Q: What does r2SCAN+U shifted to the HSE06 gap give for NiTcF6 (space group R-3)?
A: The long-wavelength refractive index is 1.64, the electronic contribution to the dielectric constant is 2.69, the 589 nm refractive index is 1.66, the zero-frequency electronic birefringence Δn(0) is 0.013, the optical birefringence at 589 nm is 0.015 and the constringence is 43.

Q: What does r2SCAN shifted to the HSE06 gap give for Mo2PaO8 (space group Cm)?
A: The long-wavelength refractive index is 2.14, the electronic contribution to the dielectric constant is 4.56, the 589 nm refractive index is 2.40, the zero-frequency electronic birefringence Δn(0) is 0.141, the optical birefringence at 589 nm is 0.397 and the optical absorption edge at 1 μm⁻¹ (direct transitions only) is 1.82 eV.

Task: estimate the r2SCAN+rVV10 shifted to the HSE06 gap result for Na2HgGeBr6 (space group R3).
Answer: long-wavelength refractive index 1.98, electronic contribution to the dielectric constant 3.92, 589 nm refractive index 2.07, zero-frequency electronic birefringence Δn(0) 0.164, optical birefringence at 589 nm 0.192 and constringence 13

Q: What does r2SCAN+rVV10 shifted to the HSE06 gap give for C26H20N2O4S4 (space group P-1)?
A: The long-wavelength refractive index is 2.15, the electronic contribution to the dielectric constant is 4.64, the 589 nm refractive index is 2.51, the zero-frequency electronic birefringence Δn(0) is 1.119, the optical birefringence at 589 nm is 1.189 and the optical absorption edge at 1 μm⁻¹ (direct transitions only) is 1.72 eV.